First-principles data

compound	symmetry	method	computed E_g [eV]
PbMg23Zn8S32	No. 111	r2SCANh	2.81